DFT results

PBEsol predicts that Cd2HgMgSe4 [No. 25] has a mean atomic volume of 28 Å³/atom.
r2SCAN gives In3GaAl2N6 [P3m1] a m_e* of 0.14 m₀.